DFT results

| Crystal | Symmetry | Case | Method | Remark | Result |
|---|---|---|---|---|---|
| adsorbate-free Ag(111) | - | O atom (in ClMoO2; bonded to Mo, and to Ag of the surface) of the adsorbed product of the step MoO2Cl2 → MoO2Cl* + Cl*, 0.87 nm⁻² coverage | r²SCAN ΔSCF on r²SCAN+rVV10 geometries | not checked against measurements; the product may have lower forms | O 1s binding energy shift relative to O bonded to Mo in gas-phase MoO2Cl2 (work function of the adsorbate-free surface added) -3.97 eV; O 1s BE shift, initial-state part (adsorbate-free surface WF added, reference: O bonded to Mo in gas-phase MoO2Cl2) -0.85 eV; O 1s BE shift due to final-state effects, referenced to O bound to Mo in MoO2Cl2 vapor (WF of the adsorbate-free surface added to the BE) -3.12 eV |
| Ge(111) with a single hydrogen atom chemisorbed on each first-layer germanium atom | - | etch step (*Ge)GeH2(OH) + HF(g) + H2O(g) → *GeH + GeH2F(OH)(g) + H2O(g) (HF breaking the last Ge-Ge back bond, with H2O as the proton's relay), simulation cell of 1.25 nm² | rev-vdW-DF2//r²SCAN+rVV10 | not checked against measurements | total adsorption energy of the two co-adsorbed reactants (negative for exothermic adsorption) -1.01 eV; net energy change from isolated reactants to isolated products -0.03 eV; ΔE_rxn from isolated reactants to adsorbed products (before desorption) -0.50 eV; total desorption energy of the two gaseous products 0.47 eV |
| NiF2(110) surface | - | reaction Ni(OCH3)* + F* → Ni vacancy + NiF(OCH3)(g) at a top Ni atom (originally bonded to 5 F), surface area of 1.20 nm² per cell | rev-vdW-DF2//r²SCAN+rVV10 | not checked against measurements | desorption energy of the volatile etch product 4.14 eV |
| wurtzite GaN | - | V_N–Fe_Ga complex, spin magnetic moments of 5 and 4 μB in charge states +3 and +2, respectively, metastable in charge state +2 | DD-r²SCAN | such values missed their lab check | Eem^vert (e⁻ capture, initial q = +3) 2.08 eV; vertical absorption energy for exciting a valence band electron to the defect at charge +3 1.61 eV |
| (110)-stacked superlattice of perovskite-structured SrTiO3 and CaTiO3 | - | 1 and 3 cation planes in turn, stress-free, space group Pcc2, pseudocubic axes a ≤ b | GGA-PBEsol | the same calculation in PBEsol on the r2SCAN+rVV10 structure missed its lab check | optical relative permittivity parallel to a 6.05; b-axis optical permittivity 6.05; electronic (ion-clamped) permittivity along c 5.64 |
| monoclinic ZrO2 | - | Au_Zr defect, charge 0, spin 1/2, about C1 symmetry, nucleus: Zr with 7 O at 2.05 to 2.29 Å, 2.12 Å from the atom with the most spin | PBEsol on HSE06 geometries | this charge is never the stable one | ⁹¹Zr quadrupole coupling constant CQ -17.1 MHz; net spin within the atom's Voronoi cell -0.007 electrons |
| ZB GaAs | - | H_i–Se_As complex, charge +1, spin 1/2, about C3v symmetry, nucleus: Ga with 4 As at 2.44 to 2.45 Å, 5.86 Å from the atom with the most spin, mean of 3 alike | PBEsol on HSE06 geometries | this charge is never the stable one | net spin within the atom's Voronoi cell 0.008 electrons |
| m-HfO2 | - | V_Hf–W_Hf complex, spin magnetic moments of 1 and 0 μB in charge states +1 and 0, respectively, metastable in charge state 0 | DD-r²SCAN | one charge is never the lowest (negative U); the host also self-traps holes; such values missed their lab check | vertical optical emission energy, defect to valence band, charge 0 before capture 0.60 eV; vertical absorption energy for exciting a valence band electron to the defect at charge +1 3.91 eV |
| HfCl4 + CH3SH → Hf(CH3S)Cl3 + HCl protolysis transition state in the gas phase | - | along the singlet reaction coordinate | ωB97X-D3(BJ) | - | breaking Hf–Cl bond length 2.74 angstrom; Mayer bond index of the breaking Hf···Cl bond 0.42; breaking H–S bond length 1.86 angstrom; Mayer bond index of the breaking H···S bond 0.27; Hf···S separation in the nascent bond 2.50 angstrom; Mayer bond order of the developing hafnium–sulfur bond 0.88 |
| α-cristobalite SiO2(101) with 4.9 single Si-OH groups per nm² | - | reaction O-ZnMe* + H → O-Zn* + CH4 (ligand's removal by a hydrogen atom; following O-H* + ZnMe2 → O-ZnMe* + CH4; the grafted Zn is bonded to one O of the surface), A = 1.63 nm² per surface cell | ωB97M-V//r²SCAN+rVV10 | not checked against measurements | reactant adsorption energy (negative if bound) 0.05 eV; E(separated products) − E(separated reactants) -1.45 eV; energy of reaction from isolated reactants to adsorbed products, before any product desorbs -1.59 eV; desorption energy of the gas-phase product 0.14 eV |
| polar o-Hf0.5Zr0.5O2 with 12.5% of the cations replaced by Ti | - | Hf14Zr14Ti4O64 SQS (one configuration), (111) film strained biaxially by 0%, collective polarization reversal, o-t-o path | HSE06 on r²SCAN+rVV10 geometries | the tetragonal structure is distorted | calculated bandgap energy (at the transition state) 4.66 eV |
| reaction Ru(hfac)(a) + H(a) → Ru(a) + Hhfac(a) on Ru(0001) | - | Hhfac: hexafluoroacetylacetone (enol), hfac: hexafluoroacetylacetonate | optB88-vdW//rev-vdW-DF2 | the same calculation in rev-vdW-DF2 missed its lab check; the barrier may be far too high, as the path may not begin at the reactant's lowest pose; an earlier saddle may be higher | activation energy Ea (reference: reactants adsorbed separately) 1.46 eV |
| gas-phase oxidative addition NbHCp2 + NH3 → NbH2(NH2)Cp2 | - | - | ωB97X-D3(BJ) | - | ΔS_rxn at 298 K and 1 bar -176.4 J/(mol K); zero-point energy difference (products minus reactants) 9.7 kJ mol⁻¹ |
| wurtzite ZnO | - | As_O defect, spin magnetic moments of 0 and 1 μB in charge states +5 and +4, respectively, metastable in charge state +5 | HISS | it has rearranged away from the named sites; one charge is never the lowest (negative U); the same atoms are lower as another defect; an unsure charge correction; one vibration describes it poorly; such barriers missed their lab check, and real ones can be far lower | classical hole-capture energy barrier from the crossing of the configuration-coordinate curves, initial charge +4 0.45 eV |
| glassy InGaZnO4 | - | one Ne atom | r²SCAN+rVV10 | not checked against measurements; a learned potential made the glass; in some cells a lower path may be missing, or the top is approximate, as no saddle converged | 5-cell median of the bottleneck energy on the easiest permeation path through the glass, relative to the permeant in vacuum 2.39 eV; zero-point-corrected permeation barrier (maximum along the most favorable pathway through the glass, referenced to the isolated gas-phase species, median of 5 simulation cells) 2.43 eV; activation energy for diffusion, from the most stable site to the top of the easiest path through the glass (median of 5 cells) 1.91 eV; E_diff incl. ZPE (top of easiest path through the glass vs. lowest site, median of 5 cells) 1.91 eV |
| RuSi | Pm-3m | under equibiaxial tensile strain in the (111) plane, relaxed along the normal | RPBE | past the first instability in r2SCAN | average in-plane true stress at 6% biaxial strain 16.7 GPa; average in-plane true stress at 8% biaxial strain 21.3 GPa; average in-plane true stress at 10% biaxial strain 25.0 GPa; average in-plane true stress at 12% biaxial strain 27.8 GPa; average in-plane true stress at 14% biaxial strain 29.9 GPa; average in-plane true stress at 16% biaxial strain 31.3 GPa |